Compound & Space group & Case & Theory & V/N [Å³/atom] \\
\hline
ordered CdSe$_{0.5}$Te$_{0.5}$ & #160 & biaxial ε$_∥$ = +1.2%, (0001) plane & PBE & 33.4 \\